First-principles data

LDA run on trigonal SnPt2S2Se4 (space group No. 156), +0.75% uniaxial strain along [0001] finished: DOS within ~0.2 eV of EF = 0.113 states/eV per atom